Within WC, SiC (space group P63/mmc) (remark: doubtful: it includes the strain energy of another functional's geometry) is found to have a relative energy vs. the P3m1 polymorph of 745.0 meV/atom.